Simulation summary

SCAN predicts that a freestanding sheet of Bi₂Te₃ has an E_vac − E_VBM of 5.54 eV. GGA-PBEsol predicts that a freestanding sheet of BiSbSe₃ (isotropic in-plane strain of +0.75%) (remark: doubtful) has an E_vac − E_VBM of 5.72 eV. HSE06@PBE predicts that a freestanding sheet of GeSe (lattice parameters set to GeS values) has an E_vac − E_VBM of 4.42 eV. WC predicts that a freestanding sheet of CdBrI (isotropic in-plane strain of +0.8%) (remark: doubtful) has an E_vac − E_VBM of 6.50 eV.